First-principles data

Formula	System	Method	Remark	Result
Ge segregated at the Σ5 (210)[001] symmetric tilt grain boundary in fcc Ir	one solute per 0.83 nm² of boundary area	PBEsol	the same calculation in r2SCAN missed its lab check	segregation energy from a substitutional site in bulk Ir (negative if bound) (most stable site) -1.25 eV
interfacial Mn at coincident Ir(111)/Ti(0001)	A = 1.02 nm² per solute, coincidence lattice of 16:13 surface meshes, azimuthal rotation 13.9°, Ti strained by 2.7% and 2.7%	r2SCAN	not checked against measurements; an idealized interface, with no sites tried inside the Ti; the interface's composition is only metastable; a lower structure may exist	segregation energy from a substitutional site in bulk Ir (negative if bound) (most stable site) -0.03 eV
Mo at the Ir(111)/TiN(111) coincidence interface with Ti-terminated TiN	one solute atom per 1.02 nm², with TiN strained 0.8% and 0.8% to fit a 16:13 surface-cell match at 13.9° rotation	r2SCAN	not checked against measurements; an idealized interface, with no sites tried inside the TiN	segregation energy from a substitutional site in bulk Ir (negative if bound) (most stable site) 0.21 eV
Co-segregated Ir(111)/wz-AlN(000-1) coincidence interface, N-terminated	most stable interstitial site, solute density one per 0.77 nm², cells matched 4:3 at the surfaces, in-plane twist 30°, AlN strains 1% and 1%	r2SCAN	not checked against measurements; an idealized interface, with no sites tried inside the AlN	segregation energy from a substitutional site in bulk Ir (negative if bound) -0.27 eV